At the DFT-PBE level, Cs2P3 in Fmmm, #69 shows a net magnetization of 0.0 μB per atom.